First-principles data

## VCu2, (101) film, about 10 Å thick ({331} on the underlying cubic axes), with Ni for the outermost Cu
HSE06 results
calculated band gap: 0.00 eV